Relaxed structures from a DFT study of a neutral As atom on C's site in H-covered diamond(001)-2×1

They can include metastable forms and reference structures, such as a clean host or a free molecule. Learned potentials proposed many of the starting structures, and made any amorphous part.

A slab (AsC223H32, net moment 1 μB), relaxed in r2SCAN+rVV10 with the first 48 atoms held:
256
Lattice="10.0618 0 0 0 10.0618 0 0 0 27.5" pbc="T T F"
H 1.184 0 6
H 3.847 0 6
H 6.215 0 6
H 8.878 0 6
H 1.184 2.515 6
H 3.847 2.515 6
H 6.215 2.515 6
H 8.878 2.515 6
H 1.184 5.031 6
H 3.847 5.031 6
H 6.215 5.031 6
H 8.878 5.031 6
H 1.184 7.546 6
H 3.847 7.546 6
H 6.215 7.546 6
H 8.878 7.546 6
C 0.8 0 7.01
C 4.231 0 7.01
C 5.831 0 7.01
C 9.262 0 7.01
C 0.8 2.515 7.01
C 4.231 2.515 7.01
C 5.831 2.515 7.01
C 9.262 2.515 7.01
C 0.8 5.031 7.01
C 4.231 5.031 7.01
C 5.831 5.031 7.01
C 9.262 5.031 7.01
C 0.8 7.546 7.01
C 4.231 7.546 7.01
C 5.831 7.546 7.01
C 9.262 7.546 7.01
C 1.258 1.258 7.784
C 3.773 1.258 7.784
C 6.289 1.258 7.784
C 8.804 1.258 7.784
C 1.258 3.773 7.784
C 3.773 3.773 7.784
C 6.289 3.773 7.784
C 8.804 3.773 7.784
C 1.258 6.289 7.784
C 3.773 6.289 7.784
C 6.289 6.289 7.784
C 8.804 6.289 7.784
C 1.258 8.804 7.784
C 3.773 8.804 7.784
C 6.289 8.804 7.784
C 8.804 8.804 7.784
C 2.515 1.258 8.624
C 7.547 1.258 8.624
C 2.515 3.773 8.624
C 7.547 3.773 8.624
C 2.515 6.289 8.623
C 7.547 6.289 8.623
C 2.515 8.804 8.623
C 7.547 8.804 8.623
C 0 1.258 8.782
C 5.031 1.258 8.782
C 0 3.773 8.782
C 5.031 3.773 8.782
C 0 6.289 8.781
C 5.031 6.289 8.781
C 0 8.804 8.781
C 5.031 8.804 8.781
C 2.515 0 9.547
C 7.547 0 9.546
C 2.515 2.515 9.547
C 7.547 2.515 9.547
C 2.515 5.031 9.547
C 7.547 5.031 9.546
C 2.515 7.546 9.546
C 7.547 7.546 9.545
C 0 0 9.634
C 5.03 0 9.633
C 0 2.515 9.634
C 5.03 2.515 9.633
C 0 5.031 9.634
C 5.03 5.031 9.633
C 0 7.546 9.632
C 5.031 7.546 9.632
C 1.269 0 10.482
C 3.76 0 10.481
C 6.3 0 10.48
C 8.794 0 10.482
C 1.269 2.515 10.482
C 3.761 2.515 10.481
C 6.3 2.515 10.48
C 8.794 2.515 10.482
C 1.269 5.031 10.482
C 3.76 5.031 10.481
C 6.3 5.031 10.48
C 8.794 5.031 10.482
C 1.269 7.546 10.48
C 3.76 7.546 10.479
C 6.302 7.546 10.478
C 8.793 7.546 10.48
C 1.271 1.258 11.372
C 3.759 1.257 11.371
C 6.301 1.258 11.369
C 8.793 1.258 11.372
C 1.271 3.773 11.372
C 3.759 3.773 11.371
C 6.301 3.773 11.369
C 8.793 3.773 11.372
C 1.27 6.29 11.37
C 3.759 6.29 11.369
C 6.302 6.291 11.367
C 8.792 6.29 11.369
C 1.27 8.803 11.37
C 3.759 8.803 11.369
C 6.302 8.802 11.367
C 8.792 8.803 11.369
C 0.002 1.258 12.262
C 2.514 1.257 12.265
C 5.03 1.256 12.256
C 7.547 1.257 12.261
C 0.002 3.773 12.262
C 2.514 3.774 12.265
C 5.03 3.775 12.256
C 7.547 3.773 12.261
C 0 6.29 12.258
C 2.513 6.291 12.263
C 5.032 6.292 12.252
C 7.547 6.29 12.26
C 0 8.803 12.258
C 2.513 8.802 12.263
C 5.032 8.801 12.252
C 7.547 8.803 12.26
C 7.546 2.515 13.145
C 2.514 5.035 13.146
C 5.034 5.04 13.142
C 7.547 5.033 13.142
C 7.545 7.546 13.146
C 2.514 10.058 13.146
C 5.034 10.053 13.142
C 7.547 10.06 13.142
C 0.003 2.515 13.161
C 2.515 2.515 13.152
C 5.029 2.515 13.152
C -0.001 5.033 13.154
C 0 7.546 13.155
C 2.514 7.546 13.153
C 5.029 7.546 13.152
C -0.001 10.059 13.154
C 8.79 -0.001 14.039
C 3.754 2.515 14.042
C 6.3 2.515 14.034
C 8.79 2.515 14.042
C 1.268 5.036 14.043
C 3.767 5.045 14.026
C 6.303 5.036 14.03
C 8.79 5.032 14.039
C 1.272 7.546 14.049
C 3.759 7.546 14.047
C 6.297 7.546 14.039
C 8.79 7.546 14.038
C 3.767 10.047 14.026
C 1.268 10.057 14.043
C 6.303 10.057 14.03
C 1.278 2.515 14.056
C 1.269 1.249 14.942
C 3.772 1.223 14.908
C 6.302 1.248 14.915
C 8.788 1.258 14.93
C 1.269 3.782 14.942
C 3.772 3.808 14.908
C 6.302 3.783 14.915
C 8.788 3.773 14.93
C 1.269 6.29 14.942
C 3.761 6.291 14.938
C 6.298 6.287 14.926
C 8.788 6.289 14.926
C 1.269 8.803 14.942
C 3.761 8.801 14.938
C 6.298 8.805 14.926
C 8.788 8.803 14.926
C 2.542 1.136 15.832
C 5.032 1.255 15.759
C 10.052 1.258 15.787
C 5.032 3.776 15.759
C 10.052 3.773 15.787
C 2.542 3.894 15.832
C 5.03 6.283 15.778
C 10.055 6.288 15.773
C 5.03 8.81 15.778
C 10.055 8.804 15.773
C 7.534 1.255 15.861
C 7.534 3.776 15.861
C 2.516 6.307 15.902
C 7.541 6.291 15.862
C 2.516 8.786 15.902
C 7.541 8.802 15.862
C 5.032 0.016 16.643
C 10.044 0 16.63
C 5.026 2.515 16.561
C 5.032 5.015 16.643
C 10.044 5.031 16.63
C 5.036 7.546 16.618
C 10.054 7.546 16.622
C 10.006 2.515 16.652
C 7.501 2.515 16.78
C 7.537 5.041 16.782
C 2.514 5.066 16.835
C 2.515 7.546 16.818
C 7.543 7.546 16.787
C 2.514 10.026 16.835
C 7.537 10.052 16.782
As 2.734 2.515 17.07
C 1.128 0.003 17.642
C 6.217 0 17.605
C 6.14 2.515 17.588
C 8.804 2.515 17.616
C 1.128 5.028 17.642
C 6.217 5.031 17.605
C 8.856 5.042 17.6
C 1.153 7.546 17.624
C 3.876 7.546 17.612
C 6.21 7.546 17.602
C 8.878 7.546 17.602
C 8.856 10.051 17.6
C 3.89 0.009 17.677
C 0.987 2.515 17.741
C 3.89 5.022 17.677
C 9.145 1.238 18.431
C 5.925 1.255 18.433
C 5.925 3.776 18.433
C 9.145 3.793 18.431
C 0.78 6.293 18.435
C 4.242 6.308 18.429
C 5.865 6.294 18.417
C 9.217 6.295 18.417
C 0.78 8.8 18.435
C 4.242 8.785 18.429
C 5.865 8.798 18.417
C 9.217 8.798 18.417
C 0.685 1.243 18.493
C 0.685 3.788 18.493
C 4.37 1.168 18.726
C 3.68 2.515 18.656
C 4.37 3.863 18.726
H 8.678 1.217 19.418
H 6.5 1.287 19.365
H 6.5 3.744 19.365
H 8.678 3.814 19.418
H 1.199 6.294 19.446
H 3.822 6.334 19.439
H 6.302 6.298 19.421
H 8.777 6.299 19.419
H 1.199 8.799 19.446
H 3.822 8.759 19.439
H 6.302 8.795 19.421
H 8.777 8.794 19.419
H 1.102 1.234 19.504
H 1.102 3.797 19.504
H 4.22 0.75 19.729
H 4.22 4.281 19.729

A slab (AsC223H32, net moment 1 μB), relaxed in r2SCAN+rVV10 with the first 48 atoms held:
256
Lattice="10.0618 0 0 0 10.0618 0 0 0 27.5" pbc="T T F"
H 1.184 0 6
H 3.847 0 6
H 6.215 0 6
H 8.878 0 6
H 1.184 2.515 6
H 3.847 2.515 6
H 6.215 2.515 6
H 8.878 2.515 6
H 1.184 5.031 6
H 3.847 5.031 6
H 6.215 5.031 6
H 8.878 5.031 6
H 1.184 7.546 6
H 3.847 7.546 6
H 6.215 7.546 6
H 8.878 7.546 6
C 0.8 0 7.01
C 4.231 0 7.01
C 5.831 0 7.01
C 9.262 0 7.01
C 0.8 2.515 7.01
C 4.231 2.515 7.01
C 5.831 2.515 7.01
C 9.262 2.515 7.01
C 0.8 5.031 7.01
C 4.231 5.031 7.01
C 5.831 5.031 7.01
C 9.262 5.031 7.01
C 0.8 7.546 7.01
C 4.231 7.546 7.01
C 5.831 7.546 7.01
C 9.262 7.546 7.01
C 1.258 1.258 7.784
C 3.773 1.258 7.784
C 6.289 1.258 7.784
C 8.804 1.258 7.784
C 1.258 3.773 7.784
C 3.773 3.773 7.784
C 6.289 3.773 7.784
C 8.804 3.773 7.784
C 1.258 6.289 7.784
C 3.773 6.289 7.784
C 6.289 6.289 7.784
C 8.804 6.289 7.784
C 1.258 8.804 7.784
C 3.773 8.804 7.784
C 6.289 8.804 7.784
C 8.804 8.804 7.784
C 2.515 1.258 8.624
C 7.547 1.258 8.624
C 2.515 3.773 8.624
C 7.547 3.773 8.624
C 2.515 6.289 8.623
C 7.547 6.289 8.623
C 2.515 8.804 8.623
C 7.547 8.804 8.623
C 0 1.258 8.782
C 5.031 1.258 8.782
C 0 3.773 8.782
C 5.031 3.773 8.782
C 0 6.288 8.781
C 5.031 6.289 8.781
C 0 8.804 8.781
C 5.031 8.804 8.781
C 2.515 0 9.547
C 7.547 0 9.547
C 2.515 2.515 9.547
C 7.547 2.515 9.547
C 2.515 5.031 9.547
C 7.547 5.031 9.547
C 2.515 7.546 9.545
C 7.547 7.546 9.545
C 0 0.001 9.633
C 5.031 0 9.633
C 0 2.515 9.634
C 5.031 2.515 9.634
C 0 5.03 9.633
C 5.031 5.031 9.633
C 0 7.546 9.631
C 5.031 7.546 9.632
C 1.268 0 10.481
C 3.761 0 10.481
C 6.301 0 10.481
C 8.794 0 10.481
C 1.268 2.515 10.482
C 3.761 2.515 10.482
C 6.301 2.515 10.482
C 8.793 2.515 10.482
C 1.268 5.031 10.481
C 3.761 5.031 10.481
C 6.301 5.031 10.481
C 8.794 5.031 10.481
C 1.267 7.546 10.479
C 3.761 7.546 10.479
C 6.301 7.546 10.479
C 8.795 7.546 10.479
C 1.269 1.258 11.372
C 3.759 1.258 11.371
C 6.302 1.258 11.371
C 8.792 1.258 11.372
C 1.269 3.773 11.372
C 3.759 3.773 11.371
C 6.302 3.773 11.371
C 8.792 3.773 11.372
C 1.268 6.29 11.368
C 3.759 6.29 11.368
C 6.303 6.29 11.368
C 8.794 6.29 11.368
C 1.268 8.803 11.368
C 3.759 8.803 11.368
C 6.303 8.803 11.368
C 8.794 8.803 11.368
C 0 1.258 12.263
C 2.514 1.256 12.263
C 5.031 1.256 12.258
C 7.548 1.256 12.263
C 0 3.773 12.263
C 2.514 3.775 12.263
C 5.031 3.775 12.258
C 7.548 3.775 12.263
C 0 6.289 12.26
C 2.511 6.292 12.258
C 5.031 6.291 12.255
C 7.551 6.292 12.258
C 0 8.804 12.26
C 2.511 8.801 12.258
C 5.031 8.801 12.255
C 7.551 8.801 12.258
C 2.507 5.039 13.139
C 5.031 5.036 13.148
C 7.554 5.039 13.139
C 2.512 7.546 13.146
C 7.55 7.546 13.146
C 2.507 10.054 13.139
C 5.031 10.057 13.148
C 7.554 10.054 13.139
C 0 0 13.158
C 0 2.515 13.161
C 2.514 2.515 13.15
C 5.031 2.515 13.154
C 7.548 2.515 13.15
C 0 5.031 13.158
C 0 7.546 13.156
C 5.031 7.546 13.154
C 1.274 2.515 14.05
C 3.761 2.515 14.042
C 6.301 2.515 14.042
C 8.787 2.515 14.05
C 1.272 5.033 14.045
C 3.743 5.048 14.024
C 6.319 5.048 14.024
C 8.79 5.033 14.045
C 1.272 7.546 14.044
C 3.755 7.546 14.04
C 6.307 7.546 14.04
C 8.79 7.546 14.044
C 3.743 10.044 14.024
C 6.319 10.044 14.024
C 1.272 10.059 14.045
C 8.79 10.059 14.045
C 3.74 1.226 14.911
C 6.322 1.226 14.911
C 1.271 1.256 14.939
C 8.791 1.256 14.939
C 1.271 3.775 14.939
C 3.74 3.805 14.911
C 6.322 3.805 14.911
C 8.791 3.775 14.939
C 1.27 6.29 14.935
C 3.754 6.296 14.932
C 6.308 6.296 14.932
C 8.791 6.29 14.935
C 1.27 8.803 14.935
C 3.754 8.797 14.932
C 6.308 8.797 14.933
C 8.791 8.803 14.935
C 5.031 1.087 15.681
C 5.031 3.944 15.681
C 0 1.255 15.775
C 0 3.776 15.775
C 0 6.29 15.774
C 5.031 6.315 15.775
C 0 8.803 15.774
C 5.031 8.777 15.775
C 2.512 1.249 15.901
C 7.549 1.249 15.901
C 2.512 3.782 15.901
C 7.549 3.782 15.901
C 2.513 6.292 15.883
C 7.549 6.292 15.883
C 2.513 8.8 15.883
C 7.549 8.8 15.883
C 0 2.515 16.621
C 0 5.034 16.627
C 5.031 5.087 16.636
C 0 7.546 16.626
C 5.031 7.546 16.621
C 5.031 10.006 16.636
C 0 10.059 16.627
As 5.031 2.515 16.711
C 2.511 5.04 16.821
C 7.551 5.04 16.821
C 2.513 7.546 16.811
C 7.549 7.546 16.811
C 2.511 10.053 16.821
C 7.551 10.053 16.821
C 2.464 2.515 16.859
C 7.598 2.515 16.859
C 1.136 2.515 17.614
C 8.925 2.515 17.614
C 1.164 5.034 17.623
C 3.858 5.049 17.64
C 6.204 5.049 17.64
C 8.898 5.034 17.623
C 1.166 7.546 17.62
C 3.863 7.546 17.613
C 6.199 7.546 17.613
C 8.896 7.546 17.62
C 3.858 10.044 17.64
C 6.204 10.044 17.64
C 1.164 10.058 17.623
C 8.898 10.058 17.623
C 3.679 2.515 17.89
C 6.383 2.515 17.89
C 0.805 1.256 18.432
C 9.257 1.256 18.432
C 0.805 3.775 18.432
C 9.257 3.775 18.432
C 0.809 6.291 18.434
C 4.219 6.308 18.436
C 5.843 6.308 18.436
C 9.252 6.291 18.434
C 0.809 8.802 18.434
C 4.219 8.785 18.436
C 5.843 8.785 18.436
C 9.252 8.802 18.434
C 4.184 1.2 18.553
C 5.877 1.2 18.553
C 4.184 3.831 18.553
C 5.877 3.831 18.553
H 1.238 1.267 19.437
H 8.824 1.267 19.437
H 1.238 3.764 19.437
H 8.824 3.764 19.437
H 1.236 6.291 19.442
H 3.793 6.32 19.444
H 6.269 6.32 19.444
H 8.825 6.291 19.442
H 1.236 8.802 19.442
H 3.793 8.773 19.444
H 6.269 8.773 19.444
H 8.825 8.802 19.442
H 3.817 1.066 19.574
H 6.245 1.065 19.575
H 3.817 3.965 19.574
H 6.245 3.966 19.575

A slab (AsC223H32, net moment 1 μB), relaxed in r2SCAN+rVV10 with the first 48 atoms held:
256
Lattice="10.0618 0 0 0 10.0618 0 0 0 27.5" pbc="T T F"
H 1.184 0 6
H 3.847 0 6
H 6.215 0 6
H 8.878 0 6
H 1.184 2.515 6
H 3.847 2.515 6
H 6.215 2.515 6
H 8.878 2.515 6
H 1.184 5.031 6
H 3.847 5.031 6
H 6.215 5.031 6
H 8.878 5.031 6
H 1.184 7.546 6
H 3.847 7.546 6
H 6.215 7.546 6
H 8.878 7.546 6
C 0.8 0 7.01
C 4.231 0 7.01
C 5.831 0 7.01
C 9.262 0 7.01
C 0.8 2.515 7.01
C 4.231 2.515 7.01
C 5.831 2.515 7.01
C 9.262 2.515 7.01
C 0.8 5.031 7.01
C 4.231 5.031 7.01
C 5.831 5.031 7.01
C 9.262 5.031 7.01
C 0.8 7.546 7.01
C 4.231 7.546 7.01
C 5.831 7.546 7.01
C 9.262 7.546 7.01
C 1.258 1.258 7.784
C 3.773 1.258 7.784
C 6.289 1.258 7.784
C 8.804 1.258 7.784
C 1.258 3.773 7.784
C 3.773 3.773 7.784
C 6.289 3.773 7.784
C 8.804 3.773 7.784
C 1.258 6.289 7.784
C 3.773 6.289 7.784
C 6.289 6.289 7.784
C 8.804 6.289 7.784
C 1.258 8.804 7.784
C 3.773 8.804 7.784
C 6.289 8.804 7.784
C 8.804 8.804 7.784
C 2.515 1.257 8.624
C 7.546 1.257 8.623
C 2.515 3.773 8.624
C 7.546 3.773 8.623
C 2.515 6.289 8.624
C 7.546 6.289 8.622
C 2.515 8.804 8.624
C 7.546 8.804 8.621
C 0 1.257 8.782
C 5.031 1.257 8.782
C 0 3.773 8.782
C 5.031 3.773 8.782
C 0 6.289 8.782
C 5.031 6.289 8.782
C 0.001 8.804 8.782
C 5.03 8.804 8.782
C 2.515 -0.001 9.547
C 2.515 2.515 9.547
C 7.546 2.515 9.545
C 2.515 5.031 9.547
C 7.546 5.032 9.545
C 2.515 7.547 9.547
C 7.546 7.549 9.544
C 7.546 10.059 9.544
C 0 2.515 9.633
C 5.031 2.515 9.633
C 0 5.031 9.633
C 5.031 5.031 9.633
C 0 7.547 9.634
C 5.031 7.547 9.634
C 0 10.061 9.634
C 5.031 10.061 9.634
C 1.269 2.514 10.481
C 3.762 2.514 10.481
C 6.302 2.514 10.479
C 8.791 2.514 10.479
C 1.269 5.032 10.481
C 3.762 5.032 10.481
C 6.302 5.032 10.479
C 8.791 5.032 10.479
C 1.27 7.548 10.483
C 3.761 7.548 10.483
C 6.302 7.549 10.479
C 8.791 7.549 10.479
C 1.27 10.06 10.483
C 3.761 10.06 10.483
C 6.302 10.059 10.479
C 8.791 10.059 10.479
C 1.27 1.255 11.371
C 3.761 1.255 11.371
C 6.305 1.252 11.366
C 8.788 1.252 11.366
C 1.269 3.773 11.369
C 3.762 3.773 11.369
C 6.304 3.773 11.367
C 8.789 3.773 11.367
C 1.269 6.291 11.371
C 3.761 6.291 11.371
C 6.305 6.294 11.366
C 8.788 6.294 11.366
C 1.271 8.804 11.375
C 3.76 8.804 11.375
C 6.302 8.804 11.372
C 8.791 8.804 11.372
C 5.039 1.25 12.251
C 10.054 1.25 12.251
C 2.515 1.255 12.266
C 7.546 1.254 12.262
C 2.515 3.773 12.262
C 5.036 3.773 12.252
C 7.546 3.773 12.264
C 10.057 3.773 12.252
C 2.515 6.292 12.266
C 5.039 6.297 12.251
C 7.546 6.292 12.262
C 10.054 6.297 12.251
C 0 8.804 12.263
C 2.515 8.804 12.271
C 5.03 8.804 12.263
C 7.546 8.804 12.266
C 2.515 2.515 13.145
C 5.047 2.499 13.136
C 7.546 2.512 13.147
C 10.046 2.499 13.136
C 2.515 5.031 13.145
C 5.047 5.047 13.136
C 7.546 5.034 13.147
C 10.046 5.047 13.136
C 2.515 0 13.159
C 7.546 -0.001 13.151
C 2.515 7.546 13.159
C 5.032 7.548 13.159
C 7.546 7.547 13.151
C 10.06 7.548 13.159
C 5.032 10.061 13.159
C 10.06 10.061 13.159
C 1.241 2.496 14.016
C 3.79 2.496 14.016
C 6.309 2.511 14.043
C 8.784 2.511 14.043
C 6.309 5.036 14.043
C 8.784 5.036 14.043
C 1.241 5.051 14.016
C 3.79 5.051 14.015
C 6.303 7.548 14.046
C 8.79 7.548 14.046
C 6.303 10.061 14.046
C 8.79 10.061 14.046
C 1.272 7.549 14.054
C 3.759 7.549 14.054
C 1.272 10.06 14.054
C 3.759 10.06 14.054
C 1.113 3.773 14.828
C 3.918 3.773 14.828
C 6.305 1.256 14.937
C 8.788 1.256 14.937
C 6.329 3.773 14.94
C 8.764 3.773 14.94
C 6.305 6.291 14.937
C 8.788 6.291 14.937
C 1.27 8.804 14.949
C 3.761 8.804 14.949
C 6.303 8.804 14.935
C 8.79 8.804 14.935
C 1.263 1.252 14.951
C 3.768 1.252 14.951
C 1.263 6.294 14.951
C 3.768 6.294 14.951
C 5.038 1.253 15.787
C 10.055 1.253 15.787
C 5.083 3.773 15.781
C 10.01 3.773 15.781
C 5.038 6.293 15.787
C 10.055 6.293 15.787
C 5.035 8.804 15.782
C 10.058 8.804 15.782
C 2.515 1.209 15.925
C 7.546 1.255 15.881
As 2.516 3.773 15.946
C 7.546 3.773 15.88
C 2.515 6.338 15.925
C 7.546 6.291 15.881
C 2.515 8.804 15.907
C 7.546 8.804 15.874
C 5.041 2.505 16.648
C 10.052 2.505 16.648
C 5.041 5.042 16.648
C 10.052 5.042 16.648
C 5.04 7.55 16.638
C 10.053 7.55 16.638
C 5.04 10.058 16.638
C 10.053 10.058 16.638
C 7.546 2.514 16.807
C 7.546 5.032 16.807
C 2.515 7.574 16.84
C 7.546 7.551 16.801
C 2.515 10.034 16.84
C 7.546 10.057 16.801
C 2.515 2.336 17.011
C 2.515 5.211 17.011
C 6.215 2.511 17.628
C 8.878 2.511 17.628
C 6.215 5.035 17.628
C 8.878 5.035 17.628
C 1.144 7.555 17.647
C 3.887 7.555 17.647
C 6.217 7.552 17.616
C 8.876 7.552 17.616
C 1.144 10.053 17.647
C 3.887 10.053 17.647
C 6.217 10.056 17.616
C 8.876 10.056 17.616
C 1.13 2.475 17.709
C 3.901 2.475 17.709
C 1.13 5.071 17.708
C 3.901 5.071 17.709
C 5.888 1.243 18.443
C 9.204 1.243 18.443
C 5.869 3.773 18.446
C 9.224 3.773 18.446
C 5.888 6.303 18.443
C 9.204 6.303 18.443
C 5.869 8.804 18.434
C 9.223 8.804 18.434
C 0.745 1.229 18.489
C 4.286 1.229 18.49
C 0.779 3.773 18.49
C 4.251 3.773 18.49
C 0.745 6.317 18.489
C 4.286 6.317 18.489
C 0.781 8.804 18.451
C 4.25 8.804 18.451
H 6.345 1.24 19.437
H 8.748 1.24 19.437
H 6.312 3.773 19.446
H 8.781 3.773 19.446
H 6.345 6.306 19.437
H 8.748 6.306 19.437
H 6.306 8.804 19.437
H 8.787 8.804 19.437
H 1.157 1.213 19.503
H 3.874 1.213 19.503
H 1.178 3.773 19.509
H 3.852 3.773 19.509
H 1.157 6.333 19.503
H 3.874 6.333 19.503
H 1.2 8.804 19.462
H 3.831 8.804 19.462

A slab (AsC223H32, net moment 1 μB), relaxed in r2SCAN+rVV10 with the first 48 atoms held:
256
Lattice="10.0618 0 0 0 10.0618 0 0 0 27.5" pbc="T T F"
H 1.184 0 6
H 3.847 0 6
H 6.215 0 6
H 8.878 0 6
H 1.184 2.515 6
H 3.847 2.515 6
H 6.215 2.515 6
H 8.878 2.515 6
H 1.184 5.031 6
H 3.847 5.031 6
H 6.215 5.031 6
H 8.878 5.031 6
H 1.184 7.546 6
H 3.847 7.546 6
H 6.215 7.546 6
H 8.878 7.546 6
C 0.8 0 7.01
C 4.231 0 7.01
C 5.831 0 7.01
C 9.262 0 7.01
C 0.8 2.515 7.01
C 4.231 2.515 7.01
C 5.831 2.515 7.01
C 9.262 2.515 7.01
C 0.8 5.031 7.01
C 4.231 5.031 7.01
C 5.831 5.031 7.01
C 9.262 5.031 7.01
C 0.8 7.546 7.01
C 4.231 7.546 7.01
C 5.831 7.546 7.01
C 9.262 7.546 7.01
C 1.258 1.258 7.784
C 3.773 1.258 7.784
C 6.289 1.258 7.784
C 8.804 1.258 7.784
C 1.258 3.773 7.784
C 3.773 3.773 7.784
C 6.289 3.773 7.784
C 8.804 3.773 7.784
C 1.258 6.289 7.784
C 3.773 6.289 7.784
C 6.289 6.289 7.784
C 8.804 6.289 7.784
C 1.258 8.804 7.784
C 3.773 8.804 7.784
C 6.289 8.804 7.784
C 8.804 8.804 7.784
C 2.515 1.257 8.624
C 7.547 1.257 8.623
C 2.515 3.773 8.624
C 7.547 3.773 8.623
C 2.515 6.289 8.624
C 7.547 6.289 8.623
C 2.515 8.804 8.624
C 7.547 8.804 8.622
C 0.001 1.257 8.782
C 5.03 1.257 8.782
C 0.001 3.773 8.782
C 5.03 3.773 8.782
C 0.001 6.289 8.782
C 5.03 6.289 8.782
C 0.001 8.804 8.781
C 5.03 8.804 8.782
C 2.515 -0.001 9.548
C 2.515 2.515 9.547
C 7.547 2.515 9.545
C 2.515 5.031 9.547
C 7.547 5.032 9.545
C 2.515 7.547 9.548
C 7.547 7.549 9.544
C 7.546 10.059 9.544
C 0 2.515 9.633
C 5.031 2.515 9.633
C 0 5.031 9.633
C 5.031 5.032 9.633
C 0.001 7.548 9.633
C 5.03 7.548 9.633
C 0.001 10.061 9.634
C 5.03 10.061 9.634
C 1.269 2.514 10.482
C 3.761 2.514 10.482
C 6.301 2.514 10.479
C 8.792 2.514 10.479
C 1.269 5.032 10.482
C 3.761 5.032 10.482
C 6.301 5.033 10.478
C 8.793 5.032 10.479
C 1.27 7.548 10.484
C 3.76 7.548 10.483
C 6.301 7.549 10.478
C 8.793 7.549 10.478
C 1.27 10.061 10.484
C 3.76 10.061 10.483
C 6.301 10.059 10.479
C 8.792 10.059 10.479
C 1.269 1.255 11.373
C 3.76 1.255 11.372
C 6.304 1.252 11.365
C 8.789 1.252 11.366
C 1.27 3.773 11.371
C 3.761 3.773 11.37
C 6.304 3.774 11.366
C 8.79 3.773 11.367
C 1.27 6.291 11.372
C 3.76 6.291 11.371
C 6.305 6.295 11.364
C 8.79 6.294 11.365
C 1.271 8.804 11.377
C 3.758 8.804 11.376
C 6.301 8.804 11.372
C 8.792 8.803 11.371
C 5.037 6.298 12.249
C 5.037 1.25 12.25
C 10.055 1.25 12.254
C 2.514 1.256 12.269
C 7.547 1.254 12.259
C 2.515 3.772 12.265
C 5.036 3.773 12.25
C 7.548 3.774 12.26
C 10.058 3.772 12.255
C 2.514 6.291 12.268
C 7.549 6.294 12.258
C 10.056 6.295 12.254
C 0.001 8.804 12.265
C 2.513 8.805 12.274
C 5.027 8.805 12.264
C 7.547 8.803 12.263
C 5.046 2.499 13.133
C 7.547 2.512 13.143
C 10.048 2.499 13.141
C 2.516 5.03 13.149
C 5.048 5.049 13.132
C 7.55 5.039 13.139
C 10.05 5.043 13.141
C 7.545 7.547 13.149
C 7.546 10.058 13.145
C 2.513 0.002 13.163
C 5.03 0 13.158
C 2.515 2.515 13.15
C 2.513 7.546 13.161
C 5.029 7.548 13.159
C 10.06 7.547 13.16
C 10.06 10.061 13.162
C 1.242 2.496 14.026
C 3.791 2.498 14.018
C 6.31 2.511 14.034
C 8.783 2.51 14.042
C 1.247 5.043 14.028
C 3.788 5.049 14.015
C 6.316 5.041 14.029
C 8.785 5.035 14.04
C 6.298 7.548 14.044
C 8.787 7.547 14.044
C 6.304 10.059 14.037
C 8.787 10.06 14.044
C 1.27 0 14.062
C 3.754 0.003 14.06
C 1.269 7.546 14.058
C 3.755 7.549 14.057
C 3.924 3.777 14.823
C 6.303 1.248 14.923
C 8.782 1.254 14.935
C 1.131 3.766 14.851
C 6.336 3.787 14.917
C 8.766 3.773 14.937
C 6.301 6.29 14.932
C 8.785 6.289 14.935
C 6.296 8.806 14.931
C 8.785 8.803 14.933
C 1.262 1.255 14.967
C 3.763 1.261 14.964
C 1.262 6.289 14.955
C 3.763 6.291 14.952
C 1.266 8.804 14.953
C 3.755 8.807 14.952
C 5.039 1.269 15.78
C 10.044 1.253 15.79
C 5.1 3.77 15.759
C 10.01 3.769 15.783
C 5.033 6.289 15.786
C 10.051 6.289 15.787
C 5.028 8.812 15.783
C 10.051 8.803 15.783
C 7.536 1.255 15.873
C 7.542 3.775 15.87
C 2.51 6.326 15.928
C 7.539 6.289 15.875
C 2.508 8.804 15.913
C 7.537 8.804 15.87
C 2.513 1.217 15.959
As 2.553 3.716 15.986
C 5.027 0.012 16.642
C 5.097 2.524 16.568
C 5.033 5.03 16.645
C 10.044 5.036 16.648
C 5.035 7.55 16.632
C 10.046 7.547 16.637
C 10.04 10.057 16.64
C 10.024 2.503 16.651
C 7.526 2.515 16.801
C 7.535 5.031 16.799
C 7.538 7.55 16.794
C 2.51 7.567 16.838
C 7.531 10.056 16.794
C 2.506 10.035 16.854
C 2.507 5.195 17.008
C 2.474 2.332 17.138
C 6.203 0.004 17.614
C 6.17 2.515 17.602
C 8.844 2.509 17.621
C 6.202 5.026 17.625
C 8.861 5.034 17.621
C 3.881 7.549 17.64
C 8.863 7.549 17.611
C 1.136 7.551 17.648
C 6.211 7.551 17.611
C 8.853 10.052 17.611
C 1.074 2.471 17.716
C 1.118 5.06 17.707
C 3.887 5.056 17.714
C 1.125 10.053 17.656
C 3.874 10.057 17.661
C 3.639 2.456 18.07
C 9.166 1.238 18.439
C 5.872 1.258 18.429
C 5.853 3.76 18.437
C 9.19 3.774 18.441
C 5.881 6.298 18.434
C 9.19 6.3 18.436
C 4.241 8.795 18.441
C 5.861 8.806 18.426
C 9.204 8.8 18.428
C 0.701 1.227 18.498
C 0.742 3.767 18.494
C 0.735 6.31 18.485
C 4.277 6.313 18.477
C 0.765 8.8 18.451
C 4.258 1.2 18.575
C 4.219 3.781 18.567
H 8.69 1.23 19.423
H 6.366 1.271 19.406
H 6.334 3.75 19.422
H 8.729 3.779 19.433
H 6.339 6.302 19.428
H 8.727 6.304 19.427
H 6.3 8.806 19.429
H 8.759 8.797 19.427
H 1.125 1.223 19.506
H 1.155 3.758 19.506
H 1.147 6.327 19.498
H 3.864 6.335 19.491
H 1.184 8.8 19.463
H 3.822 8.788 19.452
H 4.006 0.967 19.623
H 3.955 3.984 19.617
